formula  symmetry  case  functional  remark  result
one Cr atom on a free-standing 1H-WSe2 sheet with a WSe3 vacancy complex cut from the top side, three Se neighbours of the missing W being absent  -  -  r2SCAN+rVV10  not checked against measurements; leaving the opening costs more  permeation barrier through the sheet from the upper side, relative to the adsorption site where the atom lands 0.14 eV; E_a for penetration of the sheet from below, from the landing site 0.01 eV
IrAl  #221  anti-phase boundary on the (110) plane, R = 1/2[1-11], after in-plane translation from the ideal configuration, in-plane biaxial strain ε = −2%  LDA on r2SCAN geometries  the same calculation in r2SCAN missed its lab check  fault energy per unit area 455 mJ/m²
Zn_2 cluster on monolayer WSe2  -  unreacted adsorbed state  HSE06+D3(BJ)//r2SCAN+rVV10  the same calculation in r2SCAN+rVV10 missed its lab check; the program warned about an electronic state  energy of the heaped or upright form less the flat-lying form 0.18 eV
gas-phase reaction Al(N(CH3)2)(CH3)2 → Al(N(CH3)2)(CH3) + CH3  -  -  a collision-limit estimate on CCSD(T)//PBE0-D3(BJ) with Lindemann falloff  not checked against measurements  lg(k_upper / s⁻¹) at 300 °C, 100 Pa of N2 -13.4
the reaction CH2CH* → CH2C* + H* on Ni/Si-terminated NiSi(111)  -  -  r2SCAN+rVV10//rev-vdW-DF2  the same calculation in rev-vdW-DF2 missed its lab check  E_a from the adsorbed reactant 2.12 eV
vacancy-compensated Ca-doped Pca2₁ Hf0.5Zr0.5O2, Ca on 9.38% of cation sites and vacancies on 4.69% of O sites  -  fully relaxed, single Zr15Hf14Ca3O61 SQS  GGA-PBEsol  not checked against measurements; a more distorted form of the stress-free polar phase is lower  ⟨ε_∞⟩ 5.09
a-InZnO (In:Zn = 1:1)  -  O atom (bonded to 1 In and 3 Zn; 2.89 Å from the defect) at interstitial H (charge +1; as a hydroxyl; nearest metals Zn at 2.5 Å, Zn at 2.5 Å, In at 2.8 Å, In at 2.9 Å and In at 3.1 Å)  r²SCAN  not checked against measurements; a learned potential made the glass; without the cell's charged background, about 0.2 eV higher per unit of positive charge; with the core hole its sign may differ  ΔE_B(O 1s, initial state) with respect to the pristine-film O average 0.20 eV; initial-state O 1s core-level binding energy shift relative to the same atom in the defect-free structure 0.19 eV
low-density non-crystalline InGaZnO4 (mass density 5.53 g/cm³)  -  O atom (bonded to 2 In, 1 Ga and 1 Zn; 3.92 Å from the defect) at an O vacancy (charge 0; the missing O was bonded to 2 In and 1 Ga; nearest metals Ga at 1.8 Å, In at 1.8 Å, In at 2.7 Å, Ga at 2.9 Å and Zn at 3.3 Å)  r²SCAN  such values missed their lab check; a learned potential made the glass  NQCC C_Q for ¹⁷O 2.31 MHz; EFG asymmetry parameter η 0.66